First-principles data

| compound | symmetry | method | ΔEf [eV per atom] |
|---|---|---|---|
| EuBiO₂Br₂ | P4mm, no. 99 | r²SCAN+rVV10 | -2.02 |
| K₃U₄O₁₂ | P4mm, no. 99 | DFT-r2SCAN | -3.21 |